First-principles data

orthorhombic Cu₇F₃₂PbSr₈ (space group Immm) by r²SCANh → calculated band gap 3.44 eV
trigonal Ag₂BaS₂ (space group P3̄m1), neutral S vacancy by r²SCAN+rVV10 → change of the net moment by a vacancy 0.00 μB
monoclinic BaRh₂Si₂ (space group P2₁/c), (110) slab by r2SCAN → adsorption energy of whole N2 in r2SCAN -0.66 eV
orthorhombic CoO₃Y (space group Pnma), (001) slab, ISPIN = 1 by r²SCAN+rVV10 → surface energy 2.07 J/m²
MgGeTeO6 (space group P-31c) by HSE06 → calculated least direct gap 5.00 eV, density 5.47 g/cm³, energy above competing phases -10 meV/atom
monoclinic Hf₃O₈Sn (space group P2) by HSE06 → calculated least direct gap 5.65 eV, density 8.90 g/cm³, energy above competing phases 31 meV/atom
open-framework Si (Si24), Sb on a lattice site by a hydrogen-like model (on r²SCAN's band mass) (remark: a hydrogen-like estimate) → defect's donor level, below the conduction-band bottom 0.03 eV, defect's deepest level, from the nearer band edge 0.03 eV
orthorhombic Ca₃Pd₂Sn₂ (space group Pbcm) by r2SCAN → energy of the cheapest swap of two unlike atoms 1.28 eV